DFT results

When a tellurium dopant on a phosphorus site (TeP) in Ni₈In₂P (P4/mmm) (1 in 4) is calculated with HSE06, the density of states within about 0.4 eV of the Fermi level is 0.393 states/eV per atom.